First-principles data

r2SCAN+rVV10//rev-vdW-DF2 predicts that the step H₂O* + I* → HI* + OH* on Al₃Ta(110) with Al termination (remark: not checked against measurements) has a reaction energy relative to isolated adsorbed species, without coadsorbate interactions of 0.62 eV.
CCSD(T)//ωB97X-D3(BJ) gives the gas-phase dissociation GeH3(vinyl) → GeH2(vinyl) + H (remark: not checked against measurements) a bond strength (BDE, 0 K) of 3.54 eV.
HSE06 hybrid DFT predicts that a V_C-V_Si pair in β-SiC (minimum-energy configuration at every charge state) (remark: not checked against measurements) has a ΔE^f (q = 0, hydrostatic, ΔV/V0 = -1.5%) of -44 meV, a ΔE^f (q = 0, hydrostatic, ΔV/V0 = +1.5%) of 21 meV, a change in defect formation energy at -2% biaxial strain in the (001) plane, most favorable orientation, charge state 0 of -169 meV, a change in defect formation energy at +2% biaxial strain in the (001) plane, most favorable orientation, charge state 0 of -38 meV, a strain-induced shift in formation energy for the lowest-energy defect orientation, uniaxial stress along [110], -1% strain, q = 0 of -70 meV and a strain-induced shift in formation energy for the lowest-energy defect orientation, uniaxial stress along [110], +1% strain, q = 0 of -28 meV.
HSE06 hybrid DFT gives YCuSb2 in P4/nmm (r2SCAN structure) an average Fermi velocity of 10.9 ×10⁵ m/s.
transition-state theory on optB88-vdW//r2SCAN+rVV10 gives the reaction [C6H17N2Si]* + HfCl4 → Cl* + [C6H17N2Si]HfCl3* at a full inhibitor layer of bis(dimethylamino)dimethylsilane (bound by SiMe2(NMe2)2 → SiC6H17N2* + ½ H2; 2.0 per nm²) on bare Mo(110) surface (1.54 nm² slab cell, gas phase at 10 Pa) (remark: not checked against measurements; an unconfirmed saddle; the product can fall back, so it assumes a further step that takes 1 s; with estimated vibrations) a log10 of the net rate per site in s⁻¹ at 150 °C, for this reaction in the absence of competing ones of -4.1, a log10 of the net rate per site in s⁻¹ at 250 °C, for this reaction in the absence of competing ones of -4.8 and a log10 of the net rate per site in s⁻¹ at 350 °C, for this reaction in the absence of competing ones of -6.2.
r2SCAN+rVV10 predicts that P21/c-phase HfO₂ with an uncompensated oxygen-vacancy concentration of 1.56% of oxygen sites (in its most stable orientation for a coherent match to the (111) plane of the polar polymorph under -2% biaxial strain, Hf₃₂O₆₃ supercell) (remark: the monoclinic phase is strongly distorted) has a volume per cation of 34.06 Å3 and a mean biaxial stress (tension positive) of -3.6 GPa.
HSE06 on r2SCAN geometries predicts that an O atom (bonded to 2 Ga and 1 Zn; 3.08 Å from the defect) at interstitial H (charge +1; as a hydroxyl; nearest metals Zn at 2.2 Å, Zn at 2.5 Å, In at 2.6 Å, In at 2.8 Å and In at 2.8 Å) in amorphous In-Ga-Zn oxide (In:Ga:Zn = 1:1:2) (remark: such values missed their lab check; a learned potential made the glass) has a ¹⁷O quadrupolar coupling constant C_Q of 5.72 MHz.
HSE06 hybrid DFT predicts that a C_O-Hᵢ pair in beta-Ga₂O₃ (charge 0, spin 1/2, on the O site with 3 Ga at a mean 1.91 Å, about Cs symmetry, nucleus: Ga with 4 O at 1.83 to 1.87 Å, 3.51 Å from the atom with the most spin, mean of 2 alike) (remark: this charge is never the stable one; the isotropic part lacks core polarization) has an isotropic hyperfine parameter a(⁶⁹Ga) of -7.62 MHz and a b(⁶⁹Ga) (axial hf term, A∥ = a + 2b) of 0.30 MHz.
transition-state theory on r2SCAN+rVV10 predicts that the etch step (*Si)Ge(OH)3 + H2O(g) → *SiH + Ge(OH)4(g) (H2O breaking the last Ge-Si back bond) on Si(111) with one H on each top Si atom (1.15 nm² supercell) (remark: this method missed its lab check on barriers) has a log10 of the rate of passing over the activation barrier in s⁻¹ per available site, gas reactant at 1 Torr, 25 °C of -22.7, a log10 of the rate of passing over the activation barrier in s⁻¹ per available site, gas reactant at 1 Torr, 250 °C of -12.3, a log10 of the rate of passing over the activation barrier in s⁻¹ per available site, gas reactant at 1 Torr, 600 °C of -6.6, a log10 of the kinetic constant in s⁻¹ for the adsorbed molecule passing over the barrier at 25 °C of -19.7, a log10 of the kinetic constant in s⁻¹ for the adsorbed molecule passing over the barrier at 250 °C of -6.2 and a log10 of the kinetic constant in s⁻¹ for the adsorbed molecule passing over the barrier at 600 °C of 0.9.
r2SCAN+rVV10 predicts that WZ Al₀.₇₅Sc₀.₂₅N(0001) between Zr-terminated ZrB₂(0001) plates with no voltage across them (8 cation monolayers, alloy ordered with zigzag chains of the minor cation, misfit taken up by straining the AlB₂-type ZrB₂, atomically abrupt interfaces, no domain walls) (remark: the same calculation in HSE06 missed its lab check; carriers spilled into the film in r2SCAN+rVV10, so barriers and fields reflect a pinned band edge, not the interface) has an electron Schottky barrier height with polarization pointing away from the interface of 0.00 eV, an n-type Schottky barrier with polarisation pointing towards the interface of 1.98 eV, a Φp (P pointing away from the interface) of 4.28 eV and an EF − EV at the interface that the polarisation points towards of 2.29 eV.
HSE06 hybrid DFT gives interstitial N in α-quartz SiO2 in P3221 (charge -2, spin 1/2, about C1 symmetry, nucleus: Si with 4 O at 1.58 to 1.63 Å, 4.13 Å from the atom with the most spin) (remark: this charge is never the stable one; the isotropic part lacks core polarization) a ²⁹Si HFC Axx (principal value of smallest magnitude) of 0.92 MHz, a ²⁹Si A-tensor principal component of second-largest magnitude of 1.32 MHz and a largest-magnitude principal value of the ²⁹Si hyperfine tensor of 1.38 MHz.
rev-vdW-DF2 gives RuCl(CO)* → Ru(CO)* + Cl* on Ru(0001) (remark: this method missed its lab check) an activation energy from the adsorbed reactant of 0.35 eV.
transition-state theory on optB88-vdW//r2SCAN+rVV10 gives the reaction Hf(NMe2)4 → HfC8H24N4(H)* (in which the surface's O-H bond parts, with what it took from the surface in brackets; Hf(NMe2)4 = tetrakis(dimethylamido)hafnium) at a full inhibitor layer of aniline (bound by aniline + OH* → C6H6N* + H2O; 4.2 per nm²) on a-HfO₂ (6.7 OH/nm²) (1.19 nm² slab cell, gas phase at 10 Pa) (remark: not checked against measurements; a product has no bond to the surface, and might desorb; one patch of a glass that a learned potential made; the product can fall back, so it assumes a further step that takes 1 s; with estimated vibrations) a log10 of the net rate per site in s⁻¹ at 150 °C, for this reaction in the absence of competing ones of -13.7, a log10 of the net rate per site in s⁻¹ at 250 °C, for this reaction in the absence of competing ones of -15.0 and a log10 of the net rate per site in s⁻¹ at 350 °C, for this reaction in the absence of competing ones of -15.9.
CCSD(T)//ωB97X-D3(BJ) predicts that the gas-phase ion-pair dissociation e⁻ + YBr₂(NH₂) → YBr(NH₂)⁺ + Br⁻ + e⁻ (remark: not checked against measurements) has a thermochemical threshold at 0 K of 7.55 eV.
ωB97X-D3(BJ) predicts that gaseous SiF2ClBr (name: bromochlorodifluorosilane) has a Hirshfeld charge q(Si) of 0.48 e, a partial charge per F atom (Hirshfeld) of -0.18 e, a Hirshfeld charge q(Cl) of -0.07 e and a Hirshfeld charge q(Br) of -0.05 e.
HSE06 hybrid DFT predicts that interstitial Pt in GeSi3 in P-4m2 (an ordered alloy) (remark: this charge state isn't settled) has a nearest-neighbor Pt-Si distance (charge state +1) of 2.34 Å and a nearest-neighbor Pt-Si distance (charge state 0) of 2.35 Å.
scalar-relativistic CCSD(T) predicts that an isolated system of one neutral carbon atom and one neutral bromine atom (lowest-lying state found, measured from the free-atom dissociation limit) (remark: not checked against measurements) has an E_int at R = 0.4 Å of 876.2 eV, an E_int at R = 0.45 Å of 630.0 eV, an E_int at R = 0.5 Å of 464.0 eV, an E_int at R = 0.6 Å of 268.8 eV, an E_int at R = 0.7 Å of 166.1 eV and an E_int at R = 0.8 Å of 104.1 eV.
DD-r2SCAN predicts that the point defect Hg_In in bixbyite In₂O₃ in Ia3̄, cubic (minimum-energy configuration at every charge state) (remark: not checked against measurements) has a lowest principal value of the elastic dipole tensor for q = +1, EF = E_VBM (positive = expansive) of -1.7 eV, a P2 (principal elastic dipole components ordered P1 ≤ P2 ≤ P3, positive = expansive), q = +1, EF = E_VBM of 4.8 eV and a highest elastic dipole principal value for the defect with charge +1, Fermi level at the top of the valence band (expansion positive) of 9.1 eV.
r2SCAN on PBEsol geometries gives randomly placed Pt atoms on Si sites in Pt2Si in I4/mmm (6.1 per 100 lattice sites, or 18% of the Si sites) (remark: even the perfect host changes shape in PBEsol, so it may not keep this structure; a cell changed shape, which a film might not allow) an approximate percentage of the projected density of states at EF on Si atoms of 4 % and an approximate percentage of the projected density of states at EF on Pt atoms of 96 %.
ωB97M(2)//PBE0-D3(BJ) predicts that the gas-phase reaction Rh(EtCp)(cod) → Rh(cod) + EtCp (cod: 1,5-cyclooctadiene) (remark: not checked against measurements; far from the other functionals) has a bond dissociation enthalpy at 298 K of 435.2 kJ mol⁻¹.
rev-vdW-DF2 gives the surface step cyclo[CH₂CH₂CH₂CHCH]* → cyclo[CH₂CH₂CHCHCH]* + H* on the Ni-terminated δ-Ni₂Si(100) surface, axes b < a < c (remark: not checked against measurements) a reaction energy relative to isolated adsorbed species, without coadsorbate interactions of 0.39 eV.
B2GP-PLYP-D3(BJ)//ωB97X-D3(BJ) predicts that electron-impact dissociative attachment of NbOBr gas forming NbO and Br⁻ (remark: not checked against measurements) has a thermochemical threshold at 0 K of 0.69 eV.
CCSD(T)//ωB97X-D3(BJ) gives the gas-phase dissociative electron attachment e⁻ + GaMe(O2CH) → Ga(O2CH) + CH3⁻ (remark: not checked against measurements) a thermochemical threshold at 0 K of 0.98 eV.
ωB97M-V//ωB97X-D3(BJ) gives gaseous BiS (name: bismuth monosulfide) (remark: not checked against measurements) a vertical ionisation energy (VIE) of 7.86 eV, an ionization energy (adiabatic) of 7.84 eV, a VEA of 1.45 eV, an adiabatic electron affinity of 1.62 eV and an anion VDE of 1.65 eV.
transition-state theory on r2SCAN+rVV10 with PBEsol's prefactor gives one Ru adatom at the triangular-microfaceted B step of the Pt(111) surface (remark: this method missed its lab check on barriers; the slab's magnetism may be an artefact; the prefactor is assumed, and may be tenfold off) a single-path rate of adatom descent at the step via atomic exchange at 25 °C of 1.7e+07 s⁻¹, a single-path rate of adatom descent at the step via atomic exchange at 100 °C of 1.9e+08 s⁻¹, a single-path rate of adatom descent at the step via atomic exchange at 250 °C of 3e+09 s⁻¹ and a single-path rate of adatom descent at the step via atomic exchange at 400 °C of 1.4e+10 s⁻¹.
PBEsol ΔSCF on r2SCAN geometries predicts that the point defect C_As in c-BAs (charge -1, atom: B with 1 C at 1.73 Å and 3 As at 2.14 Å, 1.7 Å from the defect) (remark: such values missed their lab check, which had only other elements) has a B 1s binding energy shift with respect to the pristine bulk of -0.14 eV.
r2SCAN+rVV10 gives the reaction O-H* + MoO2Cl2 → O-MoO2Cl* + HCl (first ligand exchange) on hydroxylated monoclinic ZrO2(-111), with 4.5 bridging OH per nm² (1.33 nm² cell) (remark: this method missed its lab check on barriers) an energy barrier measured from the adsorbed state of 0.53 eV, an ETS − E(separated reactants) of -2.05 eV, a barrier for the back reaction of the adsorbed products of 0.30 eV and an overall reaction barrier, maximum energy rise from any state to a subsequent state, including product desorption of 0.61 eV.
rev-vdW-DF2 predicts that an atomic Cl adlayer on Si-terminated TiSi(210) (b < c < a) (supercell area of 0.97 nm²) (remark: not checked against measurements) has an average formation energy per adsorbate at a coverage of 8.2 nm⁻², relative to gas-phase Cl₂ of -2.01 eV and an average formation energy per adsorbate at a coverage of 10.3 nm⁻², relative to gas-phase Cl₂ of -1.76 eV.
HSE06 on r2SCAN geometries predicts that an O atom (bonded to 3 In and 1 Ga; 2.94 Å from the defect) at an O vacancy (charge +2; the missing O was bonded to 1 In, 1 Ga and 2 Zn; nearest metals Zn at 2.1 Å, Zn at 2.3 Å, In at 2.5 Å, Zn at 3.0 Å and Ga at 3.1 Å) in amorphous InGaZnO₄ quenched at 3 K/ps (remark: such values missed their lab check; a learned potential made the glass; includes a lasting rearrangement of the glass) has a ¹⁷O quadrupolar coupling constant C_Q of 3.48 MHz.
rev-vdW-DF2 gives the band of the symmetric Si-C stretch of CH3 bonded to Si (one mode per cell) at the reacting site after the step C-H* + SiMe3(NMe2) → C-SiMe3* + HNMe2 on diamond(111) with each topmost C atom bonded to one H atom (0.9 nm² surface cell) (remark: not checked against measurements; the product may have lower forms) an IR intensity per cell from the dynamic dipole normal to the surface of 6.7 km/mol.
r2SCAN with HSE06 band edges gives Cu on Y's site in cubic Y2O3 in Ia-3 (on the 8a site with 6 O neighbours at a mean 2.28 Å) (remark: this method missed its lab check) a lowest stable charge state q of -2 e.
LC-ωPBE-D3(BJ)/SMD//B3LYP-D4 gives the aqueous cleavage of the Si-O bond of Si(OH)3-OAl(OH)3⁻ (a cluster model of a silicate of Al) by F⁻ (3 additional explicit H₂O, etchant at 1 mol L⁻¹, alternative pathway (associative) rather than the lowest found) (remark: this method missed its lab check; continuum solvation is poor at so high a charge; the metal has fewer neighbors than in many solids, so may react far more easily than its film; the metal may hold too few waters; forms with a further bridge, which can be much lower, were left out) an overall free-energy barrier ΔG‡ (25 °C, largest climb from the reactants or any earlier minimum) of 110.4 kJ mol⁻¹.